DFT results

* orthorhombic BaGa₄Te₇ (#31): r2SCAN+rVV10 volume 33 Å^3/atom